Calculated properties

ZrC (space group Fm-3m), O trapped at a vacancy of Zr, O next to 5 Zr, host C displaced off the lattice sites, including the vacancy's formation, O taken from H2O with release of H2, removed Zr referred to the pure element by r2SCAN+rVV10 on rescaled r2SCAN geometries (remark: not checked against measurements) => solution energy without ZPE correction 4.92 eV, solution energy including r2SCAN zero-point energy 4.68 eV
WN (space group Pm-3m), Ge on W's site, rich limits set by the pure elements or spontaneous vacancies, ignoring other compounds by r²SCAN (remark: not checked against measurements) => solution energy of Ge under W-rich conditions, relative to bulk Ge 4.13 eV, solution energy of Ge under N-rich conditions, relative to bulk Ge 3.17 eV
RuTi (space group No. 221), gallium replacing ruthenium by RPBE on r2SCAN geometries (remark: not checked against measurements) => solution energy of Ga relative to bulk Ga and bulk Ru 1.00 eV
dinickel silicide (Ni₂Si) (space group No. 62), tin replacing silicon by PBEsol on r2SCAN geometries (remark: not checked against measurements) => solution energy of Sn relative to bulk Sn and bulk Si 1.91 eV
ditantalum nitride (Ta₂N) (space group No. 162), indium replacing nitrogen, the lowest of the inequivalent sites by r²SCAN (remark: not checked against measurements) => dissolution energy of In with bulk In and N₂ as reference states 10.44 eV
titanium nitride (TiN) (space group No. 225), P bound to the Ti vacancy, P next to 3 N, including the vacancy's formation, P taken from P2 gas, removed Ti referred to the pure element by r²SCAN (remark: not checked against measurements) => solution energy without ZPE correction 5.40 eV, solution energy E_sol including zero-point energy 5.44 eV
IrAl (space group No. 221), scandium replacing aluminum by r²SCAN (remark: not checked against measurements; the ideal crystal is unstable in this method) => solution energy of Sc relative to bulk Sc and bulk Al -0.20 eV
Ta4N3 (space group I4/mmm), Zn on Ta's site, vacancy-ordered rock-salt structure, the lowest of the inequivalent sites by PBEsol on r2SCAN geometries (remark: not checked against measurements) => solution energy of Zn relative to bulk Zn and bulk Ta 2.02 eV
vanadium disilicide (VSi₂) (space group No. 180), Br bound to the Si vacancy, Br next to 5 V and 9 Si, including the vacancy's formation, Br taken from Br2 gas, removed Si referred to the pure element by r2SCAN+rVV10 on rescaled r2SCAN geometries (remark: not checked against measurements) => solution energy without ZPE correction 3.34 eV, solution energy including r2SCAN zero-point energy 3.37 eV
extra Ag atom in H-free amorphous silicon oxycarbide with 9% C, charge 0, mean over cells' lowest sites by r²SCAN (remark: not checked against measurements; the glass is a bond-switching model) => heat of solution relative to bulk Ag 2.55 eV, dissolution energy with respect to a free Ag atom -0.33 eV
tantalum hemicarbide (Ta₂C) (space group No. 164), fluorine interstitial defect, most stable site, F next to 4 Ta, F taken from F2 gas by r²SCAN (remark: not checked against measurements) => solution energy without ZPE correction -0.98 eV, solution energy E_sol including zero-point energy -0.92 eV
pentatitanium trisilicide (Ti₅Si₃) (space group No. 193), osmium interstitial defect by r²SCAN (remark: not checked against measurements; a lower, disordered structure isn't counted) => heat of solution of Os from bulk osmium 1.80 eV
niobium trialuminide (NbAl₃) (space group No. 139), tin replacing niobium, rich limits set by the pure elements or spontaneous vacancies, ignoring other compounds by r²SCAN (remark: not checked against measurements) => solution energy of Sn under Nb-rich conditions, relative to bulk Sn 5.02 eV, solution energy of Sn under Al-rich conditions, relative to bulk Sn 3.10 eV
extra Sn atom in methyl-doped organosilicate glass (SiCOH) at one CH3 to three Si, charge 0, mean over cells' lowest sites by DD-PBE0 on r2SCAN geometries (remark: not checked against measurements; the glass is a bond-switching model) => dissolution energy with respect to a free Sn atom -0.60 eV
tantalum disilicide (TaSi₂) (space group No. 180), hafnium replacing tantalum by optB86b-vdW on r2SCAN geometries (remark: not checked against measurements) => solution energy of Hf relative to bulk Hf and bulk Ta -0.16 eV
TiC (space group Fm-3m), interstitial P, most stable site, P takes a site of C and pushes that atom out, P next to 1 C and 6 Ti, host C displaced off the lattice sites, P taken from P2 gas by PBEsol on rescaled r2SCAN geometries (remark: not checked against measurements; the lowest interstitial has a host atom off its site, which may take a high barrier to reach; in the undisturbed crystal it would dissolve less, bind to vacancies more strongly and perhaps move faster) => solution energy without ZPE correction 2.65 eV, solution energy including r2SCAN zero-point energy 2.70 eV
Ti₂CN (space group No. 141), beryllium replacing nitrogen, an ordered alloy by r²SCAN (remark: not checked against measurements) => dissolution energy of Be with bulk Be and N₂ as reference states 5.34 eV
nickel monosilicide (NiSi) (space group No. 62), potassium replacing nickel by r²SCAN (remark: not checked against measurements) => solution energy of K relative to bulk K and bulk Ni 7.32 eV
molybdenum disilicide (MoSi₂) (space group No. 139), calcium replacing molybdenum by r²SCAN (remark: not checked against measurements; may not be converged with the cell's size) => solution energy of Ca relative to bulk Ca and bulk Mo 4.85 eV
Ta₅N₆ (space group No. 193), nickel replacing tantalum, the lowest of the inequivalent sites by r²SCAN (remark: not checked against measurements; the ideal crystal is unstable in this method) => solution energy of Ni relative to bulk Ni and bulk Ta 1.45 eV
In_i in amorphous Y₂O₃, charge +2, Fermi level at mid-gap, mean over cells' lowest sites by DD-PBE0 on r2SCAN geometries (remark: not checked against measurements; a learned potential made the glass; the glass settled further in some cells) => dissolution energy with respect to a free In atom -1.51 eV
Mo3Si (space group Pm-3n), Cl trapped at a vacancy of Si, Cl next to 12 Mo, including the vacancy's formation, Cl taken from Cl2 gas, removed Si referred to the pure element by r2SCAN+rVV10 on rescaled r2SCAN geometries (remark: not checked against measurements) => solution energy without ZPE correction 5.00 eV, solution energy including r2SCAN zero-point energy 5.02 eV
an extra Ir atom in amorphous Y2O3, charge 0, mean over cells' lowest sites by HSE06 on r2SCAN geometries (remark: not checked against measurements; a learned potential made the glass) => dissolution energy with respect to a free Ir atom -3.82 eV
rhodium aluminide (RhAl) (space group No. 221), vanadium replacing aluminum, rich limits set by the pure elements or spontaneous vacancies, ignoring other compounds by PBEsol on r2SCAN geometries (remark: not checked against measurements) => solution energy of V under Rh-rich conditions, relative to bulk V -0.17 eV, solution energy of V under Al-rich conditions, relative to bulk V 1.77 eV